## bare α-Al2O3(0001), etch step COF2(g) → COF (on 1 Al and 1 O) + F (on 1 Al), with the surface's Al-Al, Al-O and Al-O parted (COF2 breaking its C-F bond), 1.37 nm² cell
r²SCAN+rVV10 results
fluorine–carbon separation in the transition state for the bond that breaks: 1.50 Å